Computed values

| formula | space group | functional | magnetic moment [μB/atom] |
|---|---|---|---|
| tetragonal AgCd₂InS₄ | I4̄, tetragonal | r2SCAN+rVV10 | 0.0 |